MnFe2Al4 [R-3m], at 10 GPa | PBEsol+DMFT | max. long-lived d moment (PM state) 2.819 μB | largest unscreened (instantaneous) d-shell local moment 3.099 μB
CoNiRhSe4 [Cm] | PBEsol+DMFT | max. long-lived d moment (PM state) 0.297 μB | largest unscreened (instantaneous) d-shell local moment 1.430 μB | m*/m$_{band}$ 1.381
CsRbCdFeH6 [P3m1], on the lattice of CsRbMgFeH6 | PBEsol+DMFT | max. long-lived d moment (PM state) 0.032 μB | largest unscreened (instantaneous) d-shell local moment 1.319 μB
SrMnAs$_{2}$ [I4/mmm, No. 139], at 1.5 GPa | PBEsol+DMFT | max. long-lived d moment (PM state) 4.283 μB | largest unscreened (instantaneous) d-shell local moment 4.369 μB
Ti3Cu4 [I4/mmm] | PBEsol+DMFT | max. long-lived d moment (PM state) 0.379 μB | largest unscreened (instantaneous) d-shell local moment 1.698 μB | m*/m$_{band}$ 1.337
Fe$_{2}$Co$_{3}$Pt$_{2}$Ni [Pmm2, No. 25] | PBEsol+DMFT | max. long-lived d moment (PM state) 2.523 μB | largest unscreened (instantaneous) d-shell local moment 2.754 μB
orthorhombic SrCuO$_{2}$, at 20 GPa | PBEsol+DMFT | max. long-lived d moment (PM state) 0.774 μB | largest unscreened (instantaneous) d-shell local moment 0.914 μB
La$_{3}$Rh$_{2}$CdGa$_{2}$ [Amm2, No. 38], keeping the La$_{3}$Rh$_{2}$InGa$_{2}$ lattice | PBEsol+DMFT | max. long-lived d moment (PM state) 0.019 μB | largest unscreened (instantaneous) d-shell local moment 1.178 μB | m*/m$_{band}$ 1.029
Ba$_{4}$CoCuSi$_{6}$ [Fmm2, No. 42] | PBEsol+DMFT | max. long-lived d moment (PM state) 0.507 μB | largest unscreened (instantaneous) d-shell local moment 1.430 μB | m*/m$_{band}$ 1.312
MnPt$_{3}$ [P4/mmm, No. 123], biaxially strained by +1.6% in the (001) plane | PBEsol+DMFT | max. long-lived d moment (PM state) 3.625 μB | largest unscreened (instantaneous) d-shell local moment 3.777 μB
Ag$_{4}$Co$_{3}$IrTe$_{8}$ [R$\bar{3}$m, No. 166] | PBEsol+DMFT | max. long-lived d moment (PM state) 0.145 μB | largest unscreened (instantaneous) d-shell local moment 1.314 μB | m*/m$_{band}$ 1.157
CdCrSi4O10 [P4/ncc] | PBEsol+DMFT | max. long-lived d moment (PM state) 3.904 μB | largest unscreened (instantaneous) d-shell local moment 3.959 μB